Calculated properties

* ordered Al1.5Ga0.5PN (#139): RPA@r²SCAN (remark: doubtful: the cell and its end members may not have kept one structure) mixing energy relative to Ga2PN and Al2PN in the P4/mmm structure 1.490 meV/atom
* ordered Al0.5Ga1.5PN (#139): PET-OMAD-S (machine-learned potential) (remark: doubtful: the cell and its end members may not have kept one structure) mixing energy relative to Ga2PN and Al2PN in the P4/mmm structure -3.446 meV/atom
* AlGaPN (I-4m2): DFT (r2SCAN) (remark: doubtful: the cell and its end members may not have kept one structure) mixing energy relative to Ga2PN and Al2PN in the P4/mmm structure 13.19 meV/atom